Calculations on ZrCo2B2 (I4/mmm) with r2SCAN meta-GGA yield a total magnetic moment per atom of 0.00 μ_B/atom.